Within r2SCAN, LaAgSb2 (space group No. 129) (remark: doubtful: it includes the strain energy of another functional's geometry) is found to have a formation energy of -0.84 eV per atom.

Within RPBE, Lu3Ru2 (space group No. 176) (remark: doubtful: it includes the strain energy of another functional's geometry) is found to have a formation energy of -0.27 eV per atom.

Within rev-vdW-DF2, GeBi2Sb2Te7 (space group P-3m1) is found to have a formation energy of -0.16 eV per atom.

BaHfCr2O7 (space group No. 74) was studied in PBEsol, where its formation energy equals -2.45 eV per atom.